Relaxed structures from a DFT study of In on As's site near the interface of HfO2 on In-terminated InAs(001)

They can include metastable forms and reference structures, such as a clean host or a free molecule. Learned potentials proposed many of the starting structures, and made any amorphous part.

A periodic cell (As39H2Hf42In49O95, charge +3, net moment 1 μB), relaxed in r2SCAN:
227
Lattice="12.2171 0 0 0 12.2171 0 -0.5656 0.4822 28.2393" pbc="T T T"
O 0.821 0.77 0.032
In 11.98 2.777 0.18
In 8.8 7.03 0.318
In 9.313 11.811 0.403
In 2.874 0.199 0.626
In 2.815 6.521 0.713
As 1.233 4.616 1.642
As 10.758 8.125 1.61
As 10.4 1.523 1.803
As 4.58 8.018 1.838
As 7.359 10.772 1.781
As 7.648 5.036 1.865
As 4.603 1.645 1.993
As 1.382 10.74 1.986
In 8.351 2.713 2.85
In 12.049 6.309 3.091
In 2.927 3.302 3.204
In 9.036 9.342 3.262
In 12.03 0.075 3.379
In 5.915 6.363 3.396
In 2.911 9.255 3.456
In 5.944 12.205 3.484
In 9.471 5.483 3.963
As 1.386 1.719 4.759
As 4.362 4.796 4.835
As 1.291 7.682 4.83
As 7.5 7.876 4.895
As 10.476 10.828 4.896
As 7.372 1.634 4.989
As 4.389 10.785 5.011
In 8.997 0.113 6.443
In 2.832 0.169 6.414
In 5.807 3.247 6.403
In 2.839 6.262 6.407
In 12.029 9.263 6.357
In 8.8 6.315 6.64
In 5.954 9.341 6.551
In 0.119 2.959 6.662
As 4.312 1.717 7.945
As 10.495 1.664 7.949
As 4.371 7.769 7.943
As 10.513 7.775 7.941
As 1.337 10.789 7.891
As 7.307 4.708 8.009
As 1.317 4.817 8.014
As 7.495 10.853 8.038
In 5.843 0.168 9.448
In 8.981 3.251 9.443
In 2.836 3.238 9.543
In 2.865 9.3 9.493
In 12.021 12.262 9.453
In 5.825 6.291 9.565
In 11.978 6.323 9.594
In 8.998 9.25 9.559
As 1.255 1.655 10.934
As 7.435 1.701 10.853
As 10.398 4.796 11.024
As 10.634 10.687 11.036
As 4.41 10.804 10.993
As 4.273 4.822 11.085
As 1.327 7.845 11.091
As 7.398 7.772 11.073
In 8.911 12.232 12.235
In 11.912 3.175 12.433
In 5.984 3.303 12.369
In 2.814 12.346 12.409
In 2.754 6.333 12.716
In 8.893 6.277 12.667
In 5.949 9.356 12.65
In -0.022 9.354 12.838
As 4.488 1.661 13.689
As 10.191 1.679 13.746
As 7.731 10.764 13.993
As 1.229 4.567 14.052
As 7.326 4.692 14.168
As 10.564 7.648 14.201
As 4.275 7.963 14.195
As 1.495 11.078 14.274
In 6.005 12.347 15.127
In 11.779 0.433 15.338
In 3.098 3.161 15.261
In 8.506 2.715 15.523
In 11.507 5.527 15.526
In 5.579 6.111 15.505
In 9.434 9.366 15.83
In 3.22 9.736 15.961
O 10.053 4.13 16.14
O 3.899 4.921 16.069
O 11.056 10.79 16.051
O 5.14 10.81 16.223
O 6.683 1.706 16.441
O 2.737 1.7 16.625
O -0.15 2.012 16.784
H 8.137 9.336 16.963
O 9.422 1.681 17.197
O 1.555 9.255 17.313
O 8.419 6.542 17.65
O 10.851 8.373 17.564
O 11.773 5.373 17.691
O 5.604 6.343 17.654
Hf -0.262 10.132 17.745
Hf 10.696 3.221 17.836
O 4.12 9.056 17.817
Hf 1.448 1.701 18.022
Hf 3.857 5.303 18.078
Hf 5.677 10.366 18.173
Hf 5.829 1.831 18.271
O 4.681 3.374 18.303
O 0.777 11.947 18.277
Hf 10.223 6.716 18.495
O 7.524 11.397 18.536
O 4.904 12.296 18.486
O 2.265 3.921 18.555
O 10.112 10.909 18.632
O 2.277 6.543 18.698
Hf 9.066 0.501 18.814
Hf 7.064 6.805 18.997
O 6.889 8.879 19.018
Hf 2.568 8.678 19.082
O 0.097 3.093 19.206
O 9.734 4.601 19.158
O 7.541 2.04 19.272
Hf 0.756 5.172 19.434
O 2.571 1.277 19.686
O 10.015 2.129 19.656
O 0.453 9.627 19.678
Hf 8.63 9.957 19.712
O 2.889 10.596 19.752
O 9.015 7.777 19.859
O 11.746 6.875 19.965
O 4.345 5.12 20.064
O 7.211 5.074 20.087
Hf 3.45 3.232 20.233
O 4.325 7.904 20.177
O 5.326 10.462 20.235
Hf 8.455 3.511 20.326
O 5.028 1.912 20.419
Hf 1.222 11.522 20.389
Hf 4.229 12.133 20.443
O 11.707 12.524 20.56
O 8.958 11.848 20.781
O 2.121 4.928 20.998
Hf 11.532 2.383 21.095
O 1.829 7.863 21.116
O 10.216 9.541 21.242
Hf -0.067 8.419 21.257
O -0.307 4.547 21.39
Hf 3.446 6.519 21.421
O 6.865 7.301 21.467
Hf 5.6 8.904 21.471
O 7.665 9.752 21.677
O 1.232 2.539 21.81
O 2.649 12.173 21.835
O 5.806 12.365 21.872
O 9.717 3.23 22.003
O 6.966 3.296 22.039
O 8.863 5.847 22.041
Hf 8.866 7.95 21.991
Hf 10.573 11.515 22.068
O 0.409 10.474 22.164
O 3.725 2.935 22.281
Hf 6.882 5.317 22.325
O 4.983 5.638 22.543
Hf 5.503 1.981 22.571
O 10.842 7.443 22.64
O 11.209 1.168 22.708
Hf 10.552 5.112 22.8
O 4.2 8.095 22.767
Hf 1.395 4.481 22.88
Hf 7.179 11.405 23.052
Hf 2.323 1.47 23.194
O 5.594 10.127 23.203
O 2.714 5.888 23.34
O 9.048 12.266 23.434
O 0.073 5.671 23.833
Hf 9.852 1.969 23.942
O 8.591 8.049 23.959
O 10.863 10.63 24.04
O 4.083 1.082 24.109
O 6.694 1.062 24.058
O 11.111 3.534 24.122
O 1.021 0.455 24.344
O 1.882 3.168 24.314
Hf 0.75 10.617 24.328
O 6.86 5.344 24.36
Hf 4.498 6.16 24.45
Hf 4.274 9.285 24.52
O 9.813 5.743 24.688
O 0.388 8.617 24.679
O 2.776 10.647 24.733
Hf 10.587 7.849 24.78
O 8.409 3.03 24.91
O 7.752 10.538 24.885
O 5.741 7.837 25.053
O 3.182 7.697 25.249
O 10.62 0.966 25.516
O 4.123 4.569 25.489
Hf 9.592 11.208 25.585
Hf 11.569 4.848 25.705
Hf 7.469 8.617 25.656
Hf 7.052 1.808 25.875
Hf 8.23 4.902 25.874
O 9.679 9.145 26.013
O 5.085 10.497 26.019
Hf 3.909 12.259 25.952
Hf 1.343 7.409 26.072
O 1.352 5.379 26.185
O 11.514 6.862 26.245
Hf 0.309 1.012 26.266
Hf 2.468 3.696 26.262
O 0.287 11.134 26.305
O 2.415 1.418 26.545
O 0.265 3.148 26.536
O 8.088 6.782 26.606
O 8.182 12.658 26.626
O 5.252 1.426 26.701
O 6.917 3.621 26.985
O 10.037 4.358 26.988
H 2.944 6.694 27.371
O 6.98 8.97 27.628
O 10.128 11.18 27.605
O 1.055 8.469 27.736
O 3.576 11.535 27.852
O 3.285 3.934 28.016
In 5.173 3.192 28.087
In -0.319 10.088 28.113
In 5.202 10.115 28.167

A periodic cell (As39H2Hf42In49O95, charge -2), relaxed in r2SCAN:
227
Lattice="12.2171 0 0 0 12.2171 0 -0.5656 0.4822 28.2393" pbc="T T T"
O 1.069 0.689 0.05
In 5.868 3.27 0.212
In 0.147 2.648 0.433
In 8.612 6.89 0.399
In 9.365 11.911 0.419
In 2.867 6.504 0.717
In 2.925 12.211 0.904
As 10.685 8.002 1.539
As 7.335 4.911 1.657
As 10.431 1.607 1.807
As 1.351 4.653 1.756
As 7.404 10.83 1.766
As 4.553 8.059 1.873
As 4.621 1.653 1.971
As 1.286 10.603 2.095
In 8.928 3.369 3.224
In 11.875 6.234 3.16
In 9.047 9.293 3.239
In 2.965 3.219 3.332
In 12.009 0.125 3.404
In 5.939 6.359 3.379
In 6.046 0.104 3.498
In 2.933 9.244 3.591
As 1.448 1.626 4.846
As 1.295 7.642 4.842
As 7.527 1.732 4.883
In 10.511 4.733 4.927
As 4.411 4.791 4.889
As 7.489 7.877 4.878
As 10.465 10.819 4.904
As 4.472 10.84 4.993
In 2.904 0.141 6.429
In 8.998 0.181 6.436
In -0.093 3.156 6.366
In 5.953 3.231 6.391
In 2.817 6.223 6.448
In 8.937 6.288 6.419
In 12.04 9.243 6.359
In 5.988 9.323 6.472
As 4.377 1.735 7.942
As 4.401 7.771 7.932
As 1.369 10.779 7.903
As 10.595 1.637 7.952
As 1.337 4.713 8.028
As 7.378 4.8 7.98
As 10.484 7.815 7.968
As 7.511 10.846 8.016
In 9.024 3.25 9.325
In 5.888 0.166 9.413
In -0.18 12.255 9.436
In 2.883 3.245 9.524
In 5.853 6.267 9.525
In 12.021 6.315 9.487
In 2.893 9.283 9.468
In 9.032 9.29 9.553
As 7.478 1.729 10.822
As 1.293 1.651 10.93
As 10.427 4.8 10.973
As 4.436 10.808 10.986
As 4.311 4.825 11.105
As 1.341 7.832 11.081
As 7.416 7.779 11.062
As 10.668 10.701 11.075
In 8.959 12.286 12.205
In 6.03 3.309 12.347
In 11.939 3.195 12.38
In 2.842 12.347 12.392
In 8.935 6.277 12.611
In 5.962 9.344 12.617
In 2.779 6.332 12.686
In -0.002 9.341 12.812
As 4.51 1.678 13.682
As 10.224 1.712 13.754
As 1.226 4.588 14.048
As 7.726 10.816 13.951
As 7.355 4.705 14.165
As 10.569 7.661 14.203
As 4.289 7.968 14.199
As 1.521 11.074 14.268
In 6.004 12.365 15.13
In 3.085 3.162 15.235
In 11.816 0.438 15.314
In 8.513 2.726 15.514
In 11.502 5.542 15.524
In 5.591 6.106 15.492
In 9.381 9.458 15.71
In 3.223 9.741 15.948
O 11.048 10.81 16.042
O 3.906 4.916 16.057
O 10.052 4.144 16.154
O 5.157 10.819 16.23
O 6.683 1.707 16.46
O 2.712 1.707 16.612
O -0.158 2.019 16.788
H 8.21 9.332 16.974
O 9.415 1.694 17.2
O 1.547 9.262 17.309
O 5.594 6.353 17.65
O 8.413 6.543 17.65
O 10.884 8.364 17.582
O 11.773 5.378 17.695
Hf -0.285 10.123 17.732
Hf 10.693 3.228 17.838
O 4.109 9.073 17.814
Hf 1.438 1.704 18.024
Hf 3.842 5.306 18.061
Hf 5.665 10.378 18.18
Hf 5.824 1.834 18.284
O 4.676 3.376 18.289
O 0.769 11.956 18.285
O 2.254 3.932 18.538
Hf 10.22 6.728 18.495
O 7.514 11.409 18.534
O 4.888 12.304 18.489
O 10.106 10.911 18.621
O 2.271 6.555 18.692
Hf 9.063 0.506 18.816
Hf 7.057 6.812 18.994
O 6.883 8.893 19.006
Hf 2.552 8.691 19.079
O 0.093 3.098 19.21
O 9.736 4.607 19.159
O 7.54 2.041 19.279
Hf 0.741 5.172 19.441
O 2.584 1.31 19.674
O 10.011 2.135 19.654
O 0.441 9.625 19.67
Hf 8.623 9.965 19.719
O 2.874 10.61 19.745
O 9.006 7.792 19.848
O 4.337 5.13 20.033
O 11.739 6.877 19.968
O 7.206 5.075 20.052
Hf 3.445 3.238 20.231
O 4.312 7.927 20.169
O 5.305 10.471 20.237
Hf 8.452 3.52 20.331
O 5.026 1.917 20.414
Hf 1.197 11.509 20.404
Hf 4.21 12.146 20.454
O 11.709 12.537 20.573
O 8.974 11.858 20.757
O 2.117 4.922 20.98
Hf 11.517 2.395 21.112
O 1.818 7.878 21.108
O 10.203 9.547 21.233
Hf -0.082 8.43 21.269
O -0.313 4.558 21.389
Hf 3.437 6.524 21.399
O 6.855 7.307 21.444
Hf 5.597 8.915 21.479
O 7.652 9.769 21.675
O 1.212 2.534 21.818
O 2.62 12.188 21.819
O 5.793 12.365 21.872
O 6.953 3.303 22.018
O 9.708 3.254 21.992
O 8.853 5.853 22.016
Hf 8.854 7.959 22.001
Hf 10.556 11.525 22.089
O 0.384 10.457 22.154
O 3.71 2.939 22.267
Hf 6.871 5.317 22.322
O 4.961 5.61 22.48
Hf 5.486 1.974 22.584
O 10.833 7.449 22.632
O 11.152 1.186 22.703
Hf 10.532 5.108 22.817
O 4.222 8.061 22.759
Hf 1.382 4.498 22.88
Hf 7.139 11.424 23.134
Hf 2.299 1.473 23.232
O 5.564 10.124 23.205
O 2.702 5.906 23.299
O 9.024 12.262 23.424
O 0.054 5.652 23.846
O 8.571 8.074 23.947
O 4.086 1.064 24.047
Hf 9.828 1.955 24.009
O 10.839 10.636 24.037
O 6.684 1.068 24.061
O 11.073 3.526 24.14
O 0.967 0.424 24.308
O 1.844 3.186 24.296
O 6.783 5.385 24.317
Hf 4.523 6.163 24.404
Hf 0.723 10.589 24.369
Hf 4.254 9.273 24.545
O 9.79 5.768 24.648
O 0.361 8.582 24.675
O 2.744 10.612 24.674
O 8.345 3.049 24.839
Hf 10.566 7.827 24.795
O 7.724 10.549 24.931
O 5.736 7.833 25.054
O 3.163 7.675 25.217
O 4.097 4.57 25.404
O 10.651 0.95 25.523
Hf 9.586 11.215 25.625
Hf 7.452 8.603 25.714
Hf 11.512 4.805 25.759
Hf 6.992 1.834 25.925
Hf 8.218 4.889 25.889
O 9.672 9.145 26.008
O 5.034 10.438 26.042
Hf 3.901 12.263 25.982
Hf 1.335 7.353 26.077
O 1.323 5.327 26.208
O 11.495 6.832 26.249
Hf 0.371 0.986 26.291
O 2.423 1.468 26.337
Hf 2.512 3.672 26.266
O 0.286 11.101 26.319
O 8.218 0.501 26.606
O 0.213 3.103 26.601
O 8.064 6.785 26.58
O 5.272 1.261 26.659
O 6.868 3.643 26.933
O 9.918 4.403 26.904
H 2.954 6.708 27.339
O 6.929 8.936 27.643
O 10.133 11.204 27.6
O 1.05 8.429 27.714
O 3.498 11.513 27.838
O 3.34 3.995 27.971
In -0.385 9.998 28.166
In 5.199 10.135 28.226

A periodic cell (As39H2Hf42In49O95, charge -1, net moment 1 μB), relaxed in r2SCAN:
227
Lattice="12.2171 0 0 0 12.2171 0 -0.5656 0.4822 28.2393" pbc="T T T"
O 0.992 0.714 0.047
In 5.856 3.257 0.179
In 0.011 2.696 0.356
In 8.609 6.89 0.396
In 9.339 11.898 0.415
In 2.841 6.515 0.723
In 2.894 0.044 0.837
As 10.683 8.018 1.521
As 7.314 4.903 1.634
As 1.297 4.657 1.722
As 10.387 1.605 1.812
As 7.386 10.81 1.771
As 4.55 8.057 1.874
As 4.591 1.665 1.96
As 1.29 10.642 2.077
In 11.891 6.285 3.14
In 8.86 3.344 3.203
In 9.058 9.293 3.226
In 2.919 3.235 3.295
In 11.996 0.141 3.386
In 5.919 6.333 3.357
In 6.011 0.097 3.471
In 2.93 9.271 3.563
As 1.306 7.665 4.825
As 1.365 1.702 4.856
As 7.493 1.713 4.87
In 10.491 4.742 4.852
As 4.384 4.782 4.869
As 7.531 7.81 4.856
As 10.461 10.825 4.89
As 4.461 10.843 4.998
In 12.051 9.263 6.332
In 2.864 0.174 6.415
In 8.979 0.17 6.417
In 5.92 3.215 6.361
In 2.818 6.234 6.427
In 12.07 3.199 6.494
In 8.927 6.306 6.547
In 6.002 9.296 6.459
As 4.367 1.73 7.934
As 4.403 7.764 7.919
As 1.37 10.782 7.895
As 10.556 1.612 7.971
As 1.351 4.746 8.045
As 7.366 4.748 7.981
As 10.53 7.825 7.976
As 7.507 10.832 8.002
In 9.011 3.225 9.369
In -0.172 12.244 9.446
In 5.879 12.368 9.406
In 2.882 3.231 9.53
In -0.184 6.317 9.534
In 5.857 6.273 9.524
In 2.901 9.285 9.464
In 9.02 9.283 9.555
As 7.459 1.704 10.835
As 1.288 1.647 10.932
As 10.422 4.794 10.981
As 4.436 10.803 10.986
As 4.315 4.821 11.092
As 1.355 7.842 11.09
As 7.417 7.771 11.062
As 10.665 10.689 11.069
In 8.947 12.26 12.218
In 11.937 3.188 12.393
In 6.02 3.299 12.355
In 2.842 12.342 12.398
In 8.93 6.269 12.625
In 5.968 9.346 12.627
In 2.789 6.329 12.692
In -0.001 9.341 12.824
As 4.509 1.667 13.69
As 10.22 1.7 13.748
As 1.237 4.58 14.045
As 7.74 10.789 13.972
As 7.352 4.697 14.164
As 10.575 7.65 14.201
As 4.295 7.965 14.2
As 1.519 11.072 14.271
In 6.016 12.354 15.13
In 3.095 3.16 15.246
In 11.81 0.435 15.322
In 8.519 2.72 15.516
In 11.514 5.534 15.525
In 5.597 6.106 15.498
In 9.412 9.413 15.763
In 3.228 9.738 15.953
O 11.058 10.801 16.044
O 10.06 4.139 16.146
O 3.91 4.918 16.058
O 5.156 10.815 16.229
O 6.689 1.704 16.454
O 2.721 1.703 16.618
O -0.151 2.017 16.785
H 8.18 9.326 16.969
O 9.424 1.69 17.197
O 1.552 9.259 17.311
O 8.417 6.545 17.65
O 10.872 8.369 17.567
O 11.778 5.378 17.693
O 5.602 6.352 17.651
Hf -0.271 10.129 17.738
Hf 10.698 3.227 17.838
O 4.115 9.067 17.815
Hf 1.443 1.702 18.026
Hf 3.85 5.307 18.065
Hf 5.671 10.376 18.181
Hf 5.83 1.833 18.28
O 4.683 3.377 18.288
O 0.772 11.952 18.282
O 2.261 3.932 18.541
Hf 10.224 6.726 18.495
O 7.519 11.407 18.534
O 4.896 12.302 18.488
O 10.109 10.907 18.62
O 2.276 6.554 18.692
Hf 9.068 0.504 18.815
Hf 7.063 6.812 18.998
O 6.887 8.892 19.014
Hf 2.56 8.687 19.083
O 0.099 3.097 19.207
O 9.74 4.607 19.155
O 7.545 2.042 19.275
Hf 0.749 5.172 19.441
O 2.587 1.307 19.677
O 10.016 2.135 19.652
O 0.448 9.623 19.673
Hf 8.627 9.966 19.722
O 2.879 10.609 19.743
O 9.012 7.79 19.851
O 4.344 5.129 20.038
O 11.744 6.879 19.965
O 7.213 5.076 20.059
Hf 3.452 3.237 20.23
O 4.319 7.924 20.173
O 5.311 10.47 20.238
Hf 8.455 3.519 20.329
O 5.033 1.917 20.412
Hf 1.204 11.508 20.408
Hf 4.217 12.145 20.452
O 11.714 12.535 20.568
O 8.978 11.858 20.758
O 2.124 4.923 20.982
Hf 11.524 2.392 21.108
O 1.824 7.873 21.111
O 10.209 9.546 21.235
Hf -0.075 8.427 21.27
O -0.307 4.558 21.385
Hf 3.446 6.523 21.406
O 6.862 7.307 21.452
Hf 5.602 8.915 21.481
O 7.658 9.77 21.68
O 1.217 2.535 21.817
O 2.629 12.184 21.822
O 5.797 12.366 21.874
O 6.96 3.302 22.022
O 9.713 3.251 21.991
O 8.861 5.854 22.021
Hf 8.86 7.959 22.002
Hf 10.561 11.523 22.087
O 0.391 10.46 22.156
O 3.716 2.937 22.266
Hf 6.881 5.316 22.33
O 4.973 5.612 22.494
Hf 5.493 1.976 22.582
O 10.839 7.449 22.635
O 11.163 1.182 22.702
Hf 10.542 5.109 22.811
O 4.224 8.065 22.762
Hf 1.392 4.493 22.88
Hf 7.144 11.423 23.13
Hf 2.305 1.472 23.224
O 5.569 10.126 23.206
O 2.712 5.9 23.308
O 9.029 12.263 23.427
O 0.065 5.656 23.838
Hf 9.833 1.96 23.996
O 8.581 8.07 23.952
O 10.843 10.635 24.038
O 4.086 1.069 24.06
O 6.688 1.07 24.062
O 11.086 3.528 24.131
O 0.981 0.431 24.315
O 1.858 3.182 24.3
O 6.808 5.377 24.33
Hf 4.526 6.161 24.416
Hf 0.729 10.596 24.366
Hf 4.26 9.275 24.543
O 9.804 5.762 24.656
O 0.37 8.59 24.677
O 2.748 10.611 24.681
Hf 10.575 7.835 24.794
O 8.36 3.047 24.85
O 7.729 10.546 24.929
O 5.744 7.834 25.054
O 3.174 7.675 25.225
O 4.111 4.569 25.424
O 10.646 0.957 25.521
Hf 9.587 11.218 25.62
Hf 11.537 4.818 25.739
Hf 7.462 8.601 25.71
Hf 6.994 1.836 25.922
Hf 8.239 4.886 25.89
O 9.679 9.149 26.011
O 5.039 10.448 26.042
Hf 3.905 12.27 25.983
Hf 1.343 7.368 26.08
O 1.339 5.341 26.194
O 11.506 6.84 26.248
Hf 0.358 0.995 26.289
Hf 2.511 3.675 26.271
O 0.281 11.11 26.318
O 2.421 1.463 26.387
O 8.208 0.495 26.61
O 0.231 3.118 26.582
O 8.079 6.782 26.585
O 5.268 1.282 26.668
O 6.884 3.645 26.938
O 9.961 4.385 26.925
H 2.947 6.721 27.354
O 6.927 8.931 27.643
O 10.125 11.21 27.604
O 1.048 8.446 27.72
O 3.498 11.513 27.841
O 3.321 4.012 27.985
In -0.383 10.019 28.154
In 5.19 10.128 28.214

A periodic cell (As39H2Hf42In49O95, charge +2), relaxed in r2SCAN:
227
Lattice="12.2171 0 0 0 12.2171 0 -0.5656 0.4822 28.2393" pbc="T T T"
O 0.831 0.721 0.013
In 11.93 2.709 0.168
In 8.512 6.843 0.385
In 9.288 11.853 0.416
In 2.851 0.163 0.663
In 2.764 6.564 0.773
As 7.117 4.884 1.512
As 10.575 8 1.547
As 1.205 4.565 1.682
As 10.313 1.584 1.821
As 7.35 10.778 1.791
As 4.569 1.664 1.923
As 4.522 8.076 1.888
As 1.306 10.738 2.014
In 12.15 6.474 2.938
In 8.69 3.365 2.966
In 2.921 3.225 3.257
In 5.856 6.307 3.332
In 9.018 9.315 3.264
In 5.99 0.119 3.442
In 11.98 0.16 3.356
In 2.897 9.341 3.505
As 1.331 1.746 4.828
As 7.499 1.774 4.833
In 10.387 4.528 4.798
As 7.527 7.754 4.825
As 4.344 4.778 4.851
As 1.285 7.698 4.861
As 10.445 10.861 4.87
As 4.445 10.86 4.992
In 5.892 3.224 6.334
In 12.019 9.337 6.334
In 2.855 0.207 6.426
In 8.974 0.211 6.391
In 2.848 6.25 6.429
In 6.003 9.307 6.459
In 0.002 3.251 6.594
In 8.875 6.456 6.664
As 4.374 1.745 7.927
As 10.562 1.68 7.916
As 7.403 4.728 7.933
As 4.411 7.787 7.91
As 1.377 10.799 7.883
As 10.581 7.853 7.995
As 7.516 10.857 7.968
As 1.405 4.822 8.102
In 9.03 3.234 9.402
In -0.155 12.286 9.429
In 5.881 12.373 9.409
In 5.884 6.303 9.512
In 2.906 9.302 9.481
In 2.916 3.232 9.564
In -0.179 6.335 9.613
In 9.008 9.318 9.568
As 7.46 1.71 10.825
As 1.294 1.667 10.93
As 10.421 4.802 11.004
As 10.677 10.722 11.036
As 4.442 10.816 10.981
As 4.352 4.841 11.077
As 7.429 7.787 11.055
As 1.372 7.867 11.105
In 8.935 12.259 12.224
In 11.943 3.192 12.418
In 6.032 3.304 12.366
In 2.843 12.35 12.407
In 8.924 6.282 12.649
In 5.975 9.364 12.64
In 2.808 6.34 12.706
In 0.006 9.368 12.839
As 4.519 1.67 13.684
As 10.22 1.697 13.741
As 1.263 4.579 14.042
As 7.76 10.777 13.978
As 7.356 4.702 14.169
As 10.592 7.651 14.191
As 4.311 7.97 14.199
As 1.522 11.088 14.276
In 6.026 12.345 15.127
In 11.797 0.436 15.333
In 3.121 3.162 15.259
In 8.525 2.721 15.52
In 11.535 5.531 15.524
In 5.604 6.112 15.514
In 9.455 9.36 15.825
In 3.233 9.734 15.962
O 11.076 10.789 16.041
O 10.079 4.134 16.133
O 3.921 4.922 16.069
O 5.155 10.809 16.222
O 6.694 1.704 16.441
O 2.747 1.702 16.622
O -0.135 2.012 16.78
H 8.133 9.324 16.928
O 9.437 1.685 17.186
O 1.564 9.251 17.31
O 8.425 6.543 17.647
O 10.86 8.368 17.552
O 11.788 5.373 17.689
O 5.612 6.348 17.66
Hf -0.252 10.131 17.741
Hf 10.71 3.223 17.832
O 4.128 9.053 17.817
Hf 1.46 1.7 18.023
Hf 3.866 5.302 18.082
Hf 5.683 10.365 18.176
Hf 5.835 1.825 18.271
O 4.693 3.373 18.302
O 0.783 11.945 18.274
Hf 10.229 6.715 18.494
O 7.529 11.399 18.526
O 4.907 12.291 18.487
O 2.275 3.921 18.554
O 10.113 10.895 18.613
O 2.285 6.543 18.698
Hf 9.077 0.496 18.802
Hf 7.076 6.81 19.001
O 6.904 8.884 19.006
O 9.742 4.6 19.149
Hf 2.574 8.675 19.086
O 0.107 3.09 19.201
O 7.551 2.034 19.264
Hf 0.763 5.167 19.439
O 10.024 2.128 19.644
O 2.586 1.282 19.682
O 0.457 9.619 19.674
Hf 8.633 9.961 19.719
O 2.892 10.595 19.747
O 9.02 7.775 19.858
O 11.75 6.872 19.962
O 4.353 5.121 20.063
O 7.221 5.072 20.077
Hf 3.461 3.228 20.235
O 4.323 7.91 20.189
O 5.328 10.456 20.238
Hf 8.462 3.505 20.319
O 5.038 1.906 20.417
Hf 1.221 11.51 20.396
Hf 4.232 12.129 20.447
O 11.716 12.522 20.558
O 8.98 11.85 20.753
O 2.13 4.924 20.998
Hf 11.534 2.377 21.095
O 1.828 7.859 21.121
O 10.214 9.539 21.234
Hf -0.069 8.416 21.26
O -0.302 4.544 21.381
Hf 3.449 6.517 21.43
O 6.862 7.304 21.458
Hf 5.598 8.907 21.491
O 7.662 9.761 21.689
O 1.232 2.532 21.807
O 2.646 12.167 21.827
O 5.803 12.355 21.88
O 9.718 3.232 21.989
O 6.967 3.29 22.026
O 8.861 5.85 22.04
Hf 8.863 7.954 22
Hf 10.565 11.512 22.072
O 0.4 10.461 22.161
O 3.728 2.927 22.279
Hf 6.88 5.31 22.311
O 4.981 5.624 22.536
Hf 5.505 1.971 22.577
O 10.841 7.445 22.638
O 11.194 1.165 22.702
Hf 10.551 5.104 22.793
O 4.202 8.077 22.783
Hf 1.4 4.476 22.881
Hf 7.155 11.405 23.11
Hf 2.317 1.458 23.199
O 5.577 10.119 23.22
O 2.722 5.877 23.347
O 9.034 12.26 23.418
O 0.071 5.658 23.823
Hf 9.837 1.958 23.952
O 8.589 8.053 23.963
O 10.84 10.616 24.034
O 4.076 1.067 24.094
O 6.681 1.054 24.073
O 11.101 3.523 24.115
O 1.009 0.431 24.328
O 1.874 3.16 24.309
O 6.843 5.349 24.339
Hf 0.736 10.596 24.334
Hf 4.518 6.15 24.456
Hf 4.262 9.273 24.548
O 9.819 5.742 24.671
O 0.383 8.593 24.684
O 2.744 10.598 24.712
Hf 10.581 7.838 24.787
O 8.384 3.025 24.869
O 7.748 10.533 24.924
O 5.751 7.828 25.056
O 3.192 7.667 25.291
O 10.616 0.958 25.517
O 4.136 4.573 25.522
Hf 9.593 11.202 25.611
Hf 11.569 4.832 25.7
Hf 7.475 8.595 25.698
Hf 8.231 4.887 25.847
Hf 7.015 1.821 25.908
O 9.688 9.139 26.021
O 5.061 10.489 26.031
Hf 3.93 12.291 25.978
Hf 1.335 7.391 26.085
O 1.353 5.364 26.167
O 11.512 6.841 26.247
Hf 0.319 0.999 26.255
Hf 2.476 3.673 26.272
O 0.238 11.117 26.299
O 2.406 1.427 26.506
O 0.254 3.134 26.549
O 8.187 0.462 26.629
O 8.086 6.766 26.591
O 5.246 1.391 26.703
O 6.909 3.643 26.927
O 10.022 4.334 26.957
H 2.885 6.652 27.449
O 6.904 8.919 27.645
O 10.088 11.161 27.639
O 1.016 8.462 27.75
O 3.524 11.516 27.848
O 3.203 3.973 28.04
In -0.365 10.073 28.128
In 5.204 3.597 28.223
In 5.176 10.13 28.187
